{"compound": "SiO2", "space_group": "C2", "system": "N(O) (site 5 of 5), x_N = 4.17%", "method": "DFT-PBE", "cell spin magnetic moment [Bohr magnetons]": 1, "maximum site-projected spin moment [Bohr magnetons]": 0.283}